Calculated properties

1. Re single atom on pristine 1H-phase MoS<sub>2</sub> monolayer, free-standing: r²SCAN+rVV10 (remark: this method missed its lab check; a lower state that displaces an atom of the sheet isn't counted) energy change on moving one Re atom from the bulk to its most stable site 5.27 eV
2. one Re atom on free-standing monolayer h-BN with a single B vacancy: r²SCAN+rVV10 (remark: this method missed its lab check) energy change on moving one Re atom from the bulk to its most stable site -1.12 eV, relative energy of the pass-through transition state (zero: Re atom in its bulk) 0.01 eV, ΔE<sub>min</sub> (ref. adatom on pristine sheet) -8.85 eV, saddle-point energy for permeation through the sheet, relative to an adatom on the pristine sheet -7.73 eV